K2SBr3Cl3 [#42] by MS0 => enthalpy of formation -0.94 eV per atom
Zn2GeO4 [I-42d] by r²SCAN => enthalpy of formation -1.76 eV per atom
Ca2W2N5 [#12] by HSE06 (remark: doubtful: it includes the strain energy of another functional's geometry) => enthalpy of formation -0.73 eV per atom
half-Heusler HfPtPb [F-43m] by r²SCAN => enthalpy of formation -0.80 eV per atom